DFT results

Q: What does r²SCAN+rVV10 give for magnesium substituting for titanium in MnTiVSe4 in P1 (1 in 4) (remark: doubtful: it includes the strain energy of another functional's geometry)?
A: The substitutional energy is 1.1 eV.

Q: What does r²SCAN give for the (010) surface of Cu2GeS3 in Imm2 (5.5 Å film)?
A: The ionization energy is 5.0 eV.

Q: What does HSE give for a (110)-oriented surface of MgZrNi2 in Fm-3m (4.4 Å film) (remark: doubtful: it includes the strain energy of another functional's geometry)?
A: The surface formation energy is 1.5 J/m2.

Q: What does BEEF-vdW give for neutral arsenic on the indium site (site 3 of 4) in In4Al3AsSb6 in P1 (28-atom cell, from the pure elements) (remark: doubtful: it includes the strain energy of another functional's geometry)?
A: The formation energy is 1.2 eV.

Q: What does r²SCAN+SOC give for a neutral In vacancy (next to 1 N and 3 P) in In4Al2N3P3 in Cm (36-atom cell, from the pure elements) (remark: doubtful: it includes the strain energy of another functional's geometry)?
A: The formation energy is 2.6 eV.

Task: estimate the PET-MAD-S 1.6 (machine-learned potential) result for Ba2Mg4AgAuSi2 in Amm2.
Answer: isotropic aggregate VS 2.345 km s⁻¹ and Debye temperature derived from elastic moduli 265.7 K

Task: estimate the SCAN result for a (100)-oriented surface of CaAl2Se4 in I422 (7.4 Å film).
Answer: ionization energy 6.5 eV

Task: estimate the r²SCAN result for Sc5As3Se3 in Pmm2.
Answer: effective mass of electrons 1.39 m_e